1. α-Al2O3 (R-3c), F on O's site, charge 0, spin 1/2, about C2 symmetry, nucleus: Al with 6 O at 1.82 to 1.99 Å, 2.76 Å from the atom with the most spin, mean of 2 alike: HSE06 hybrid DFT (remark: this charge is never the stable one; the isotropic part lacks core polarization) a_iso(²⁷Al) 36.9 MHz, ²⁷Al anisotropic hyperfine constant b (A∥ = a + 2b) 1.41 MHz
2. monoclinic AuAl (P2₁/m, monoclinic), oxygen displaced off-center from the gold lattice site, the 2e Au site whose nearest neighbor is Al at 2.61 Å, cell with β = 92°: RPBE (remark: not checked against measurements) defect formation energy relative to the lowest-energy O site at the Au-rich limit where a native defect becomes spontaneous 0.03 eV, defect formation energy relative to the lowest-energy O site at the Al-rich limit where a native defect becomes spontaneous 0.03 eV, formation energy relative to the most stable O site, at the midpoint of the chemical potential range 0.03 eV
3. Σ25 (430)[001] symmetric tilt grain boundary in diamond-cubic Ge: r2SCAN meta-GGA (remark: not checked against measurements; may depend on the cell's size) reversible work of separation into plain, relaxed crystal faces 1.82 J/m2
4. gas-phase reaction HfCpCl3 + C6H5OH → Hf(OC6H5)Cl3 + CpH, second reactant: a molecular model of a phenolic hydroxyl; surface modeled: an oxidised carbon mask, or a resist: CCSD(T)//ωB97X-D3(BJ) (remark: not checked against measurements) enthalpy change of the reaction at 298 K 18.5 kJ/mol
5. wurtzite GaN (P63mc), B on Ga's site next to interstitial N, charge 0, spin 1/2, about Cs symmetry, nucleus: Ga with 4 N at 1.91 to 1.95 Å, 3.64 Å from the atom with the most spin, mean of 2 alike: HSE06 hybrid DFT (remark: the isotropic part lacks core polarization) ⁶⁹Ga A-tensor eigenvalue of least magnitude 11.2 MHz, ⁶⁹Ga principal hyperfine coupling constant (second largest in magnitude) 11.3 MHz, gallium-69 hyperfine parameter along the principal axis of strongest coupling 14.5 MHz
6. a-In–Ga–Zn–O with cation ratio In:Ga:Zn = 5:1:6, Ga atom (neighbours O at 1.82, 1.82 and 1.82 Å; H at 1.66 Å; nearest metal Zn at 3.10 Å; 1.66 Å from the defect) at an O vacancy holding two H (charge 0; as two H on metals; the missing O was bonded to 2 In and 1 Ga; nearest metals Ga at 1.8 Å, In at 2.1 Å, Zn at 3.0 Å, In at 3.2 Å and Zn at 3.4 Å): HSE06 ΔSCF on r2SCAN geometries (remark: not checked against measurements; a learned potential made the glass; includes a lasting rearrangement of the glass) Ga 2p core-level shift (CLS) from the mean Ga binding energy in the pristine film 0.29 eV
7. CaPt5 (P6/mmm), (10-11) top surface, current in that plane and perpendicular to [-12-10], single crystal with fully diffuse surfaces: r2SCAN + a Boltzmann size-effect model (remark: not checked against measurements; its bulk resistivity comes from a calculation that missed its lab check) resistivity at 295 K for a film thickness of 5 nm 34.4 μΩ-cm, resistivity at 295 K for a film thickness of 10 nm 25.6 μΩ-cm, resistivity at 295 K for a film thickness of 20 nm 21.1 μΩ-cm
8. amorphous HfO2 with 6.7 OH per nm², reaction O-H* + Hf(NEtMe)4 → O-Hf(NEtMe)3* + HNEtMe (Hf(NEtMe)4 = tetrakis(ethylmethylamido)hafnium) at a full inhibitor layer of aniline (bound by aniline + OH* → C6H6N* + H2O; 4.2 per nm²), 1.19 nm² cell: optB88-vdW//r2SCAN+rVV10 (remark: not checked against measurements; a surface atom is drawn up, over an unknown barrier; an unconfirmed saddle; crowded by its periodic images; one patch of a glass that a learned potential made) activation barrier from the adsorbed state 2.10 eV
9. the product complex of the gas-phase abstraction NbF5 + H → NbF4 + HF, doublet: PBE0-D3(BJ)//ωB97X-D3(BJ) (remark: not checked against measurements) enthalpy minus the summed enthalpies of the isolated reactants, all at 298 K -76.5 kJ/mol
10. I2 stacking fault on (0001) in a random wurtzite Ga0.25In0.75N alloy, no solute redistribution: r2SCAN meta-GGA (remark: this method missed its lab check) stacking fault energy 77.5 mJ/m²
11. Si–N bond-breaking reaction between OH⁻ and a cluster mimicking silicon nitride (Si(OH)₃-NH₂) under aqueous conditions, associative pathway, 4 additional explicit waters, etchant concentration 1 mol/L: DLPNO-CCSD(T)/CBS//B3LYP-D4 plus ωB97M-V/SMD solvation (remark: this method missed its lab check) free energy of the pre-reaction complex with respect to the isolated reactants at 25 °C -6.1 kJ/mol, ΔG‡(TS1) vs. separated reactants (Si–O formation + H transfer, 25 °C) 43.3 kJ/mol, relative free energy ΔG of the adduct IM1 at 25 °C (separated reactants taken as zero) 10.0 kJ/mol, ΔG‡(TS2, H transfer) measured from the separated reactants at 25 °C 33.6 kJ/mol, relative Gibbs energy of the adduct INT2 (25 °C, separated reactants as zero) 1.3 kJ/mol, Gibbs free energy change for forming the third intermediate (adduct) from the isolated reactants at 25 °C -10.3 kJ/mol
12. SiHOC(CH3)(CHC(CH3)(O)) adsorbed on Mo(110): optB88-vdW//rev-vdW-DF2 (remark: the same calculation in rev-vdW-DF2 missed its lab check) E_f (vs. CH₄(g), H₂O(g), SiH₄(g), H₂(g)) 1.50 eV
13. gas-phase dissociation Te(OEt)2 → Te(OEt) + OEt: CCSD(T)//ωB97X-D3(BJ) (remark: not checked against measurements; a structure keeps a stray imaginary mode) BDE at 0 K 2.48 eV
14. amorphous Ga-Zn oxide (Ga:Zn = 1:1), O atom (bonded to 1 Ga and 3 Zn; 3.06 Å from the defect) at an O vacancy holding one H (charge +1; as H on metal; the missing O was bonded to 2 Ga and 2 Zn; nearest metals Zn at 1.6 Å, Zn at 1.9 Å, Ga at 3.1 Å, Zn at 3.1 Å and Ga at 3.2 Å): r2SCAN meta-GGA (remark: not checked against measurements; a learned potential made the glass; includes a lasting rearrangement of the glass; without the cell's charged background, about 0.2 eV higher per unit of positive charge; with the core hole its sign may differ) initial-state contribution to the O 1s binding energy shift from the average over O atoms in the defect-free film 0.18 eV, initial-state O 1s core-level binding energy shift relative to the same atom in the defect-free structure -0.18 eV
15. electron-impact dissociative attachment of YBr₂ gas forming YBr and Br⁻: PBE0-D3(BJ)//ωB97X-D3(BJ) (remark: not checked against measurements) thermodynamic energy threshold E_thr at 0 K 1.24 eV
16. Nb-site Al in amorphous Ni₆₀Nb₄₀, avg. over sites: r2SCAN meta-GGA (remark: not checked against measurements; a learned potential made the glass; only 2 sites gave a value; sites were chosen for an easy hop of the host's atom) binding energy of the solute–V_Nb pair at neighbouring sites (positive = bound) -0.10 eV, barrier to jump into a neighbouring Nb vacancy 0.43 eV
17. Cr on Mo's site beside O on S's site in free-standing monolayer 2H-MoS2: r2SCAN+rVV10+SOC (remark: its spin or shape changed in this method; such values missed their lab check) (+1/0) donor level above the valence band -0.22 eV, donor ionization energy (+1/0) 1.95 eV, ε(+1/0) vs. vacuum -6.34 eV, acceptor ionization energy (0/-1) 1.47 eV, (0/-1) acceptor level below the conduction band 0.26 eV, ε(0/-1) vs. vacuum -4.65 eV
18. interstitial O in amorphous In-Ga oxide (In:Ga = 1:1), mean over sites, Fermi level at the conduction band minimum, against ½O2: HISS (remark: a learned potential made the glass; not checked against measurements, and a related check on crystals missed) defect formation energy, q = 0 1.03 eV, defect formation energy, q = -2 -1.59 eV
19. Ti3Pd5 (P4/mmm), r2SCAN structure: HSE06 + Boltzmann transport with a constant mean free path (remark: the same calculation in r2SCAN missed its lab check; the lattice has imaginary phonons at 295 K in one or more functionals; the mean Hall coefficient's sign depends on the scattering that is assumed; so anisotropic that a polycrystal's value can lie far from the mean) ordinary Hall coefficient R0 at 295 K in a weak field parallel to a (negative for electron-like carriers) -0.595 ×10⁻¹⁰ m³/C, ordinary Hall resistivity per unit field ρH/B at 295 K for weak B along c (negative for electron-like conduction) 0.975 ×10⁻¹⁰ m³/C, low-field ordinary Hall constant at 295 K, averaged over field directions (positive if hole-like) -0.072 ×10⁻¹⁰ m³/C
20. gaseous BH(OtBu), name: (tert-butoxo)hydridoboron: CCSD(T)//ωB97X-D3(BJ) (remark: not checked against measurements) VIE 7.39 eV, adiabatic ionization energy 5.78 eV, adiabatic electron affinity (EA_a) 0.08 eV, anion VDE 0.38 eV
21. the reaction SiHF* → SiH* + F* on Si-terminated PtSi(011) (axes b < a < c): r2SCAN+rVV10//rev-vdW-DF2 (remark: the same calculation in rev-vdW-DF2 missed its lab check) activation energy (Ea) relative to the adsorbed reactant state 0.60 eV
22. TiAl3 (I4/mmm), Al migration by the vacancy mechanism, self-diffusion: r2SCAN meta-GGA relaxation volume in the lowest-energy state -1.8 Å^3, relaxation volume at the saddle point -1.1 Å^3
23. cubic TiN (Fm-3m, cubic), open-type step running in the [11-2] direction on the (111) facet with nitrogen termination, unreconstructed, one layer high, from the vicinal (375) surface with terraces 7.4 Å wide, second lowest-energy edge termination in PBEsol at midway chemical potentials, whose least coordinated atom is N with 2 neighbours, stoichiometric: LDA on rescaled PBEsol geometries (remark: the same calculation in r2SCAN+rVV10 missed its lab check; may include a rearrangement that the flat terrace's cell can't make; the unreconstructed terrace may be unstable against steps) ledge formation energy per edge repeat unit 1018 meV, step line energy 198.8 meV/Å
24. amorphous form of ZrF₄, top Zr atom (originally bonded to 6 F) carrying 2 Cl (the surface has 2 F fewer), surface unit cell of 1.39 nm²: r2SCAN+rVV10 (remark: a state may be metastable; one site of one small amorphous model) atoms-in-molecules (AIM) Bader charge of Zr 2.72 e, total ligand charge from Bader analysis -1.15 e, outward displacement of the Zr atom -0.09 Å, d_min(Zr–surface) 2.05 Å, number of bonds still linking the Zr atom to the surface 5
25. a-In–Ga–Zn–O with cation ratio In:Ga:Zn = 4:2:3, O atom (bonded to 1 In, 1 Ga and 1 Zn; 3.48 Å from the defect) at an O vacancy holding one H (charge -1; as H on metal; the missing O was bonded to 2 In and 1 Ga; nearest metals In at 1.9 Å, In at 2.1 Å, Ga at 2.9 Å, In at 3.1 Å and Ga at 3.2 Å): r2SCAN meta-GGA (remark: not checked against measurements; a learned potential made the glass; it may ionize in a larger cell; metals trap two of the electrons, and in HSE06 such forms are almost never as stable as charge +1; includes a lasting rearrangement of the glass; without the cell's charged background, about 0.2 eV higher per unit of positive charge; with the core hole its sign may differ) initial-state contribution to the O 1s binding energy shift from the average over O atoms in the defect-free film -0.19 eV, initial-state O 1s core-level binding energy shift relative to the same atom in the defect-free structure 0.10 eV
26. the aqueous cleavage of the Ge-H bond of Ge(GeH3)2F-H (a cluster model of germanium) by HF2⁻, 3 further explicit waters, etchant at 1 mol/L, associative path: ωB97M-V/C-PCM//B3LYP-D4 (remark: this method missed its lab check; the change with temperature is unreliable; ωB97M-V's barriers for Ge and SiGe are far above those from measured etch rates) log10 of the Eyring rate constant per bond (s⁻¹) at 80 °C and 1 M etchant -6.8
27. Gd-doped polar orthorhombic Hf₀.₅Zr₀.₅O₂ (Pca2₁) with Gd on 6.25% of cation sites and charge-compensating vacancies on 1.56% of O sites, (111) layer biaxially strained by 0%, one Hf₁₅Zr₁₅Gd₂O₆₃ quasirandom cell, no configurational averaging: DFT (PBEsol) (remark: not checked against measurements) a-axis lattice constant 5.253 Å, b lattice parameter 5.056 Å, cell length c 5.094 Å
28. a-InGaZnO₄ obtained at a quenching rate of 3 K ps⁻¹, O atom (bonded to 2 In and 1 Ga; 3.13 Å from the defect) at an O vacancy (charge 0; the missing O was bonded to 1 Ga and 3 Zn; nearest metals Ga at 1.6 Å, Zn at 1.8 Å, Zn at 1.8 Å, Zn at 3.1 Å and Ga at 3.4 Å): HSE06 on r2SCAN geometries (remark: such values missed their lab check; a learned potential made the glass) ¹⁷O C_Q 4.15 MHz
29. HCl adsorbed on graphite(0001), coverage 0.77 per nm², intact: r2SCAN+rVV10 Bader net charge on the adsorbed molecule or its fragments -0.02 e, adsorbate-induced work function change 0.33 eV
30. Ti substituting for Al at the (101)[010] symmetric tilt grain boundary in θ-CuAl2, 4.34 solute atoms per nm²: LAK + Landauer transport (remark: the same calculation in r2SCAN missed its lab check on pure metals' clean boundaries; a lower structure of the clean boundary exists; may not be converged) impurity-induced excess boundary resistance (resistance × area) 0.674 fΩ m², AR 1.35 fΩ m², ⟨R⟩, average electron reflection probability 56.4 %, conductance per area from the Landauer formula 0.4177 ×10¹⁵ S/m²
31. Ru (P63/mmc), free-standing 0.47 nm diameter [10-10] nanowire, 6 atoms per repeat: r2SCAN meta-GGA (remark: this method missed its lab check on elements' work functions; magnetic here, unlike the bulk, perhaps spuriously) work function Φ 4.14 eV
32. non-crystalline In-Ga oxide of metal composition In:Ga = 1:5, Ga atom (bonded to 5 O; to 6 O without the defect; 2.47 Å from the defect) at interstitial H (charge -1; as a hydroxyl; nearest metals Ga at 2.5 Å, In at 2.5 Å, Ga at 2.5 Å, Ga at 2.8 Å and In at 2.9 Å): r2SCAN meta-GGA (remark: such values missed their lab check; a learned potential made the glass; metals trap two of the electrons, and in HSE06 such forms are almost never as stable as charge +1; the sign means little, as η is near 1) ⁷¹Ga quadrupolar coupling constant C_Q -25.9 MHz, η (EFG) 0.90